Computed values

MnFe4Pt3Ni4 [Pmmm] by MACE-MPA-0 (machine-learned potential) => bulk modulus 186 GPa
In4AlP2Sb3 [Imm2] by PBEsol => elastic Debye temperature 236.3 K
rock-salt TaC, biaxially strained by +1.6% in the (001) plane, cell otherwise fixed by r²SCAN (remark: without LO-TO splitting) => top optical phonon 531 cm-1
CsHI2 [I4/mcm], -1.5% [100] uniaxial strain, lateral dimensions fixed by r²SCAN => mean electron mass 0.67 m_e